{"formula": "Al2NP", "sg": "P3m1", "xc": "MACE-MPA-0 (machine-learned potential)", "lowest optical phonon at the zone centre (negative if imaginary) [cm⁻¹]": 161.8}
{"formula": "GeBiSbTe4", "sg": "R3m", "xc": "optB88-vdW", "lowest optical phonon at the zone centre (negative if imaginary) [cm⁻¹]": 31.91}
{"formula": "ScIn3C3", "sg": "P-6m2", "xc": "DFT (PBEsol)", "lowest optical phonon at the zone centre (negative if imaginary) [cm⁻¹]": 54.56}
{"formula": "W2Mo5", "sg": "C2/m", "xc": "EAM (force field)", "lowest optical phonon at the zone centre (negative if imaginary) [cm⁻¹]": 98.97}
{"formula": "MnFePdNi", "sg": "Ama2", "xc": "PET-OMat-S (machine-learned potential)", "lowest optical phonon at the zone centre (negative if imaginary) [cm⁻¹]": 63.70}
{"formula": "CuGaAl", "sg": "F-43m", "xc": "DFT (PBEsol)", "lowest optical phonon at the zone centre (negative if imaginary) [cm⁻¹]": 192.8}
{"formula": "Na2ZnGeO4", "sg": "C2/m", "xc": "SevenNet-l3i5 (machine-learned potential)", "lowest optical phonon at the zone centre (negative if imaginary) [cm⁻¹]": 139.0}
{"formula": "NiSeS", "sg": "P2_1/c", "xc": "PET-OMat-S (machine-learned potential)", "lowest optical phonon at the zone centre (negative if imaginary) [cm⁻¹]": 84.93}
{"formula": "Ti2N2O", "sg": "Cmc2_1", "xc": "MACE-MPA-0 (machine-learned potential)", "lowest optical phonon at the zone centre (negative if imaginary) [cm⁻¹]": 79.56}
{"formula": "ordered SiAs0.5P0.5", "sg": "Cm", "xc": "PET-OMat-S+D3(BJ) (machine-learned potential)", "lowest optical phonon at the zone centre (negative if imaginary) [cm⁻¹]": 79.50}
{"formula": "Ag2CuSn", "sg": "Pm", "xc": "DFT (PBEsol)", "lowest optical phonon at the zone centre (negative if imaginary) [cm⁻¹]": 57.09}
{"formula": "Ga5As4Sb", "sg": "R3m", "xc": "SevenNet-0 (machine-learned potential)", "lowest optical phonon at the zone centre (negative if imaginary) [cm⁻¹]": 30.95}
{"formula": "SrGa2Al2", "sg": "Imm2", "xc": "PET-OMAD-S (machine-learned potential)", "lowest optical phonon at the zone centre (negative if imaginary) [cm⁻¹]": 25.04}
{"formula": "ScTaS6", "sg": "Pm", "xc": "SevenNet-l3i5+D3(BJ) (machine-learned potential)", "lowest optical phonon at the zone centre (negative if imaginary) [cm⁻¹]": 67.73}
{"formula": "ordered W0.5Mo0.5InAs", "sg": "C2/m", "xc": "PET-OMat-S (machine-learned potential)", "lowest optical phonon at the zone centre (negative if imaginary) [cm⁻¹]": 57.14}
{"formula": "Pb2SnS2Se", "sg": "P3m1", "xc": "DFT (PBE)", "lowest optical phonon at the zone centre (negative if imaginary) [cm⁻¹]": 23.74}
{"formula": "Pb6SSe5", "sg": "C2/m", "xc": "MACE-MPA-0 (machine-learned potential)", "lowest optical phonon at the zone centre (negative if imaginary) [cm⁻¹]": 26.35}
{"formula": "HfZrSiGe", "sg": "Pmn21", "xc": "PET-MAD-S 1.6 (machine-learned potential)", "lowest optical phonon at the zone centre (negative if imaginary) [cm⁻¹]": 103.0}
{"formula": "HfMoN2", "sg": "P-6m2", "xc": "PET-OMat-S (machine-learned potential)", "lowest optical phonon at the zone centre (negative if imaginary) [cm⁻¹]": 154.1}
{"formula": "ordered Mg0.5Zn0.5Br2", "sg": "C2/m", "xc": "PET-OMAD-S+D3(BJ) (machine-learned potential)", "lowest optical phonon at the zone centre (negative if imaginary) [cm⁻¹]": 67.36}
{"formula": "NbCr3C4", "sg": "C2/m", "xc": "PET-OMat-S (machine-learned potential)", "lowest optical phonon at the zone centre (negative if imaginary) [cm⁻¹]": -65.60}
{"formula": "ordered CdSe0.8Te0.2", "sg": "I-4m2", "xc": "PET-OMAD-S+D3(BJ) (machine-learned potential)", "lowest optical phonon at the zone centre (negative if imaginary) [cm⁻¹]": 25.30}
{"formula": "ZnGeN2", "sg": "R3m", "xc": "DFT (PBE)", "lowest optical phonon at the zone centre (negative if imaginary) [cm⁻¹]": 119.9}
{"formula": "Cd2HgS2Te", "sg": "P3m1", "xc": "DFT (PBEsol)", "lowest optical phonon at the zone centre (negative if imaginary) [cm⁻¹]": 23.17}
{"formula": "ZnTiO3", "sg": "Pna21", "xc": "MACE-MPA-0 (machine-learned potential)", "lowest optical phonon at the zone centre (negative if imaginary) [cm⁻¹]": 78.35}
{"formula": "ordered InSe0.5S0.5", "sg": "Pmn2_1", "xc": "MACE-MPA-0+D3(BJ) (machine-learned potential)", "lowest optical phonon at the zone centre (negative if imaginary) [cm⁻¹]": 37.11}
{"formula": "ordered Mg0.8Cd0.2Se", "sg": "R3m", "xc": "PET-MAD-S 1.6 (machine-learned potential)", "lowest optical phonon at the zone centre (negative if imaginary) [cm⁻¹]": 31.08}
{"formula": "Mg5Cd", "sg": "C2/m", "xc": "PET-OMAD-S (machine-learned potential)", "lowest optical phonon at the zone centre (negative if imaginary) [cm⁻¹]": 49.34}
{"formula": "RbKLa2Te4", "sg": "C2/m", "xc": "PET-OMat-S (machine-learned potential)", "lowest optical phonon at the zone centre (negative if imaginary) [cm⁻¹]": 50.08}
{"formula": "OsCoSb4", "sg": "P2/m", "xc": "DFT-LDA", "lowest optical phonon at the zone centre (negative if imaginary) [cm⁻¹]": 97.28}
{"formula": "PdNiSi2", "sg": "Pmn21", "xc": "SevenNet-0 (machine-learned potential)", "remark": "doubtful: it relaxed to a cell whose proportions differ from the given one's by over 8%", "lowest optical phonon at the zone centre (negative if imaginary) [cm⁻¹]": 82.95}
{"formula": "CoAl6", "sg": "Immm", "xc": "DFT (PBE)", "lowest optical phonon at the zone centre (negative if imaginary) [cm⁻¹]": 93.06}